{"compound": "orthorhombic NaLiO", "space_group": "Cmce, No. 64", "method": "r2SCAN+U", "calculated least direct gap [eV]": 2.82}